Ba₂HgBr₆ (P2₁/c) was studied in r²SCAN+rVV10, where its size of the Hg NMR quadrupolar coupling C_Q equals 207 MHz and its highest Hg NQR frequency equals 109 MHz.
YRhIr (Imma) was studied in r2SCAN, where its size of the Ir NMR quadrupolar coupling C_Q equals 371 MHz and its highest Ir NQR frequency equals 186 MHz.
Within r2SCAN, Nb2Mn3Ru (C2) is found to have a size of the Ru NMR quadrupolar coupling C_Q of 12.7 MHz and a highest Ru NQR frequency of 3.78 MHz.
Pd4Au4In (I4/mmm) was studied in r2SCAN, where its size of the Au NMR quadrupolar coupling C_Q equals 78.9 MHz and its highest Au NQR frequency equals 39.5 MHz.